DFT results

formula; system; functional; remark; result
4-atom Pd cluster on clean W₂N(001) in the tetragonal β-Mo₂N structure type; most favorable stacked or standing-up configuration; PBEsol; the surface is metastable, as it has a lower form; "shortest Pd-Pd internuclear distance in the cluster 2.58 Å; min. distance to a surface nitrogen atom 2.14 Å; overall charge state of the cluster from Bader charge analysis -0.96 e; cluster net spin magnetic moment from Hirshfeld analysis 0.0 Bohr magnetons; metal–support adhesion energy of the whole cluster, with the free cluster held in its adsorbed shape (positive if bound) 8.95 eV"
Pd_5 on 2D hexagonal BN (monolayer); most favorable stacked or standing-up configuration; r2SCAN+rVV10; -; "shortest Pd-Pd internuclear distance in the cluster 2.54 Å; min. distance to a surface nitrogen atom 2.33 Å; overall charge state of the cluster from Bader charge analysis 0.08 e; cluster net spin magnetic moment from Hirshfeld analysis 2.0 Bohr magnetons; metal–support adhesion energy of the whole cluster, with the free cluster held in its adsorbed shape (positive if bound) 2.02 eV"
4-atom Pd cluster on bare W-terminated WC(0001); energetically best arrangement flat on the substrate; r2SCAN+rVV10; -; "shortest Pd-Pd internuclear distance in the cluster 2.87 Å; min. distance to a surface tungsten atom 2.58 Å; overall charge state of the cluster from Bader charge analysis -2.03 e; cluster net spin magnetic moment from Hirshfeld analysis 0.0 Bohr magnetons; metal–support adhesion energy of the whole cluster, with the free cluster held in its adsorbed shape (positive if bound) 15.64 eV"
supported Pd_3 cluster on hydroxylated α-Al₂O₃(0001) at a bridging-OH density of 15.3 nm⁻²; most favorable stacked or standing-up configuration; r2SCAN+rVV10; -; "shortest Pd-Pd internuclear distance in the cluster 2.44 Å; min. distance to a surface hydrogen atom 2.17 Å; overall charge state of the cluster from Bader charge analysis -0.04 e; cluster net spin magnetic moment from Hirshfeld analysis 0.1 Bohr magnetons; metal–support adhesion energy of the whole cluster, with the free cluster held in its adsorbed shape (positive if bound) 1.91 eV"